First-principles data

crystal; symmetry; case; theory; remark; total spin magnetic moment of the cell [μB]; maximum site-projected spin moment [μB]
Ti2VO6; C222; chromium dopant on a vanadium site, 1 of 4 replaced; HISS; -; 5; 1.605
beta-Si3N4; -; antimony dopant on a silicon site, 1 of 12 replaced; r2SCAN; -; 0.999; 0.225
dittmarite-type KH2CoPO5; -; neutral potassium vacancy, 40-atom supercell; PBEsol; -; 13; 2.668
K3InP2; C2/c; Te substituting for P, 1 in 8; r2SCAN; doubtful: the moment doesn't fit the electron count, so bands are partly filled on this k-mesh; 0.655; 0.056